Compound & Symmetry & Theory & Bulk modulus K [GPa] \\
\hline
Ti₅Nb & P6/mmm & PET-OMat-S (machine-learned potential) & 118 \\